Computed values

crystal; symmetry; case; method; result; experiment
Hf3ZrTi2N6; Pm, #6; -; PET-OMAD-S (machine-learned potential); softest optical mode frequency at q = 0 (negative if unstable) 118.9 cm^-1; -
rock-salt silver monochloride; Fm-3m, #225; under uniaxial strain of +3% in the [001] direction, other dimensions fixed; r2SCAN+D4; "softest optical mode frequency at q = 0 (negative if unstable) 84.62 cm^-1; average high-frequency dielectric constant 4.482"; unstrained AgCl (Fm-3m): electronic permittivity 4 (square of refractive index)
fluorite-type cobalt disilicide; -; -; PBEsol; softest optical mode frequency at q = 0 (negative if unstable) 341.1 cm^-1; -
ordered Al0.25Ga0.75P; P-43m, #215; +3% equibiaxial strain in (001), other strain components zero; PBEsol; softest optical mode frequency at q = 0 (negative if unstable) 100.4 cm^-1; -
CdI2-type hafnium(IV) sulfide; -; ε_biax = +1.5% in the (0001) plane; PBE+D3(BJ); "softest optical mode frequency at q = 0 (negative if unstable) 148.1 cm^-1; average high-frequency dielectric constant 8.632; long-wavelength refractive index n∞ averaged over polarisation directions 2.938"; "unstrained HfS2 (CdI2 type, P-3m1): electronic permittivity 5.3 (in the basal plane, 298 K, infrared reflectance); unstrained HfS2 (P-3m1): refractive index 2.49"
Zr5CuPb3; P63/mcm, #193; at 1 GPa; PBE; softest optical mode frequency at q = 0 (negative if unstable) 40.91 cm^-1; -
calcium carbodiimide; R-3m, #166; -; PBEsol; "softest optical mode frequency at q = 0 (negative if unstable) 249.7 cm^-1; average high-frequency dielectric constant 3.449; long-wavelength refractive index n∞ averaged over polarisation directions 1.857; birefringence n∥ − n⊥ relative to the optic axis 0.511"; -
PdPtSbBi; P3m1; -; MACE-MPA-0 (machine-learned potential); softest optical mode frequency at q = 0 (negative if unstable) 62.58 cm^-1; -
ScInYN3; P-3m1, #164; -; PBE; softest optical mode frequency at q = 0 (negative if unstable) 70.30 cm^-1; -
In2GaAs2Sb; P-3m1, #164; ε_biax = -1.6% in the (0001) plane; r2SCAN; softest optical mode frequency at q = 0 (negative if unstable) 58.70 cm^-1; -
ordered CdS0.125Se0.125Te0.75; Pmm2, #25; -; Stillinger-Weber (force field); softest optical mode frequency at q = 0 (negative if unstable) 31.71 cm^-1; -
CrSi2; P6422; -; PBE; softest optical mode frequency at q = 0 (negative if unstable) 201.8 cm^-1; -
KCo2In9; P6/mmm, #191; at 1 GPa; PBE; softest optical mode frequency at q = 0 (negative if unstable) 29.05 cm^-1; -
wurtzite cadmium monosulfide; -; ε_biax = +0.75% in the (0001) plane; PBE; softest optical mode frequency at q = 0 (negative if unstable) 43.87 cm^-1; -
hcp elemental iron; P63/mmc, #194; ε_biax = +1.5% in the (0001) plane; PBEsol; softest optical mode frequency at q = 0 (negative if unstable) 243.2 cm^-1; -
ordered Al2.5In0.5GaNAs3; Pm, #6; -; PET-MAD-S 1.6 (machine-learned potential); softest optical mode frequency at q = 0 (negative if unstable) 49.03 cm^-1; -
tetragonal indium(II) telluride; -; -; PBE; softest optical mode frequency at q = 0 (negative if unstable) -50.86 cm^-1; -
ordered Ge0.25Si0.75; P2/m, #10; uniaxial strain ∥ [100]: +1%; Tersoff (force field); softest optical mode frequency at q = 0 (negative if unstable) 132.0 cm^-1; -
ordered Cd0.5Zn0.5O; P3m1, #156; +2% equibiaxial strain in (0001), other strain components zero; PBEsol; softest optical mode frequency at q = 0 (negative if unstable) 72.56 cm^-1; -
ordered Ga0.5Al0.5Bi; P-4m2, #115; uniaxial strain ∥ [001]: -2%; PET-OMat-S+D3(BJ) (machine-learned potential); softest optical mode frequency at q = 0 (negative if unstable) 31.80 cm^-1; -
ZnSnO3; P2/c; -; r2SCAN; softest optical mode frequency at q = 0 (negative if unstable) 47.47 cm^-1; -
SrRuN2; P4/nmm, #129; -; PET-MAD-S 1.6 (machine-learned potential); softest optical mode frequency at q = 0 (negative if unstable) 97.32 cm^-1; -
GeCO4; P2, #3; -; PBEsol; softest optical mode frequency at q = 0 (negative if unstable) 64.49 cm^-1; -
Hg2MgSe2Te; Immm, #71; -; PET-MAD-S 1.6 (machine-learned potential); softest optical mode frequency at q = 0 (negative if unstable) 24.78 cm^-1; -